| Crystal | Symmetry | Theory | Alloy formation enthalpy from the F-43m parent compounds AlP and AlAs [meV per atom] |
|---|---|---|---|
| ordered AlAs0.5P0.5 | P-4m2, tetragonal | GFN1-xTB (tight binding) | -28.21 |